{"compound": "BaPb2S3", "space_group": "P-3m1", "method": "DD-r2SCANH with spin-orbit coupling", "excess of the smallest direct bandgap over the fundamental bandgap at the DD-r2SCANH level [eV]": 0.00}
{"compound": "SrPd2Bi2", "space_group": "P21/m", "method": "r2SCAN+rVV10, from the optical spectrum", "free-carrier plasma energy [eV]": 3.98}
{"compound": "half-Heusler LuPtSb", "space_group": "F-43m", "method": "DFT (r2SCAN)", "ratio of largest to smallest principal lattice thermal conductivity at room temperature from the phonon Boltzmann equation at the r²SCAN level": 1.00, "lowest directional κL at room temperature (r2SCAN, phonon BTE) [W/m-K]": 7.93, "mean relative spectral width of the phonon modes at room temperature from Boltzmann transport theory at the r²SCAN level [%]": 0.7, "r2SCAN Boltzmann-transport lattice thermal conductivity κl along the best-conducting direction at room temperature [W/m-K]": 7.93, "Λ at κ_cum/κL = 0.5 (r2SCAN phonon BTE, 300 K) [nm]": 36.2, "directionally averaged lattice thermal conductivity κl at room temperature for a monoisotopic composition (Peierls–Boltzmann equation, r2SCAN) [W/m-K]": 7.97}
{"compound": "Cs2Re2S5", "space_group": "R-3c", "method": "r2SCAN+rVV10", "crystal density [g/cm³]": 5.14, "E_compound − E_competing phases [meV/atom]": 16, "cohesive energy per atom [eV atom⁻¹]": 4.61}
{"compound": "RbBa3Bi4O12", "space_group": "Im-3m", "method": "DFT (r2SCAN)", "net magnetic moment μ [μ_B/atom]": 0.00}
{"compound": "CsTaMoO6", "space_group": "Ima2", "method": "DFT (r2SCAN)", "high-frequency dielectric constant": 4.64, "lowest zone-centre optical mode frequency [cm⁻¹]": -16, "wavenumber of the highest vibrational mode at the Brillouin zone center with TO–LO splitting [cm⁻¹]": 958}
{"compound": "MgGeAs2", "space_group": "I-42d", "method": "r2SCAN+rVV10", "atomic volume [A^3/atom]": 24.4}
{"compound": "Sc3P", "space_group": "Pnma", "method": "PBEsol, at 300 K with vibrations", "PBEsol volume at room temperature including vibrational effects [A^3/atom]": 20.03}